Computed values

Within PET-OMat-S+D3(BJ) (machine-learned potential), CsKPb2As2 (P3m1) is found to have an enthalpy of formation of -0.3 eV atom⁻¹. Within DFT-PBEsol, ZrTiSi3 (Cmmm) is found to have a bulk modulus K of 121 GPa. Within LDA (VWN), MnFe2Si (P4/mmm) (ferromagnetic alignment) is found to have a DOS within ~0.4 eV of E_F of 0.812 states/eV per atom, a spin polarization P close to the Fermi level of 73.09 % and a largest atomic spin magnetic moment of 2.450 μ_B. Al4N3As (Cm) was studied in DFT-HSE06 (remark: doubtful: it includes the strain energy of another functional's geometry), where its enthalpy of formation equals -0.9 eV atom⁻¹. α-tetrathiafulvalene (C6H4S4) (P21/c) (at 1.5 GPa) was studied in r²SCAN+D3(BJ), where its calculated smallest direct gap equals 1.224 eV. Ge3Hg3Se5Te (C2/m) was studied in DFT-PBEsol, where its DOS within ~0.4 eV of E_F equals 0.280 states/eV per atom. Within DFT-HSE06, Cu2Al3 (P-3m1) ([1-100] axis strained uniaxially by +0.8%) is found to have a calculated band-gap energy of 0.0 eV. Lu2AsTe (P6_3/mmc) was studied in optB86b-vdW, where its DOS within ~0.4 eV of E_F equals 0.388 states/eV per atom. Within MS0, UMn2Sn2 (I4/mmm) (remark: not the ground state; doubtful: it includes the strain energy of another functional's geometry) is found to have an enthalpy of formation of 0.2 eV atom⁻¹. Y2ScIrIn3Sn2 (Amm2) was studied in SevenNet-0 (machine-learned potential) (remark: doubtful: it relaxed to a cell whose proportions differ from the given one's by over 8%), where its lowest Γ-point phonon frequency excluding acoustic modes (imaginary reported as negative) equals 44.82 1/cm. Within DFT-PBEsol, HfZrTi2O8 (Cm) ((001) biaxial strain, ε = -2.4%) is found to have a calculated smallest direct gap of 3.038 eV. Within DFT-HSE06, C2P2Te3 (Pnma) is found to have a calculated smallest direct gap of 0.736 eV and a directionally averaged hole effective mass (harmonic mean) of 0.983 m_e.